DFT results

r²SCAN predicts that BiPb$_{4}$Pt$_{3}$ (space group P6$_{3}$/mmc) has a heat of formation of -0.23 eV per atom.
r²SCAN predicts that Heusler AlTiPd$_{2}$ (space group Fm$\bar{3}$m) has a heat of formation of -0.77 eV per atom.
r²SCAN predicts that K$_{2}$CO$_{3}$ (space group C2/c) has a heat of formation of -1.83 eV per atom. Experimentally, K2CO3 (monoclinic, P21/c) has a formation enthalpy of -273.93 kcal/mol, or -1.9798 eV/atom.
r2SCAN+rVV10 predicts that BiAs2Te3I3 (space group R3) has a heat of formation of -0.22 eV per atom.
r²SCAN predicts that epsilon-NbN has a heat of formation of -1.16 eV per atom. Experiment gives NbN (phase not stated) a formation enthalpy of -235.1 kJ/mol (298 K).
HSE06 predicts that TiSrTeO$_{6}$ (space group P312) has a heat of formation of -2.32 eV per atom.
r2SCAN+rVV10 predicts that IrO2F2 (space group P21/c) has a heat of formation of -1.09 eV per atom.
r²SCAN predicts that Ni$_{4}$MnTh (space group P$\bar{6}$m2) has a heat of formation of -0.31 eV per atom.
r2SCAN+rVV10 gives BeB$_{2}$ (space group P6$_{3}$/mmc) a heat of formation of 0.14 eV per atom. When BeB2 (phase not stated) is measured, the formation enthalpy is -15.5 kcal/mol, or -0.224 eV/atom (298 K).
PBE gives RhAl2B (space group P63/mmc) a heat of formation of -0.22 eV per atom.
HSEsol predicts that GaAgSiS$_{4}$ (space group I$\bar{4}$) has a heat of formation of -0.69 eV per atom.
r²SCAN gives AlP (space group Pm-3n) a heat of formation of -0.54 eV per atom. Measurements on AlP (F-43m) find a formation enthalpy of -39.8 kcal/mol, or -0.863 eV/atom (298 K).